With DFT (r2SCAN), we obtain for Hf3AlB8 (hafnium aluminum boride) (space group P6/mmm) a volume of 9.6 Å³ per atom.

With r2SCAN+rVV10, we obtain for Sr2MgH6 (strontium magnesium hydride) (space group P-3m1) a volume of 11.9 Å³ per atom.